First-principles data

Within r²SCAN+U, with Eu²⁺ and U = 5 eV, Sn₂EuSrO₆ (Cmmm) is found to have a band gap with the 4f electrons by r2SCAN+U of 0.15 eV.

half-Heusler PbNiZr was studied in DFT (PBE), where its density equals 9.76 g/cm³, its energy above competing phases equals -46 meV/atom and its cohesive energy equals 5.03 eV/atom.

SmCsS₂ (P6₃/mmc) was studied in r²SCAN+rVV10 (remark: 4f levels left out), where its computed band gap equals 2.47 eV.

Within r2SCAN meta-GGA, carbon oxysulfide (R3m) is found to have a net moment of 0.00 μB/atom.

Within PBEsol+U, Mn2F5 (C2/m) (remark: without LO-TO splitting) is found to have a top optical phonon of 580 cm-1.

Within r²SCAN+rVV10, lithium holmium tetrafluoride (P4/nbm) is found to have an energy of formation of -4.12 eV/atom.

Within HSE06 hybrid DFT, NbRhO₄ (Cmmm) is found to have a computed least direct gap of 1.85 eV.

NaLaHf2S6 (C2/m) was studied in HSE06 hybrid DFT, where its computed least direct gap equals 2.98 eV.